Calculated properties

LiAlTe2 (I-42d) | r²SCANh | volume 30.0 Å³ per atom
BaSrVO4 (P4/nmm) | r²SCAN+U | formation energy -2.97 eV per atom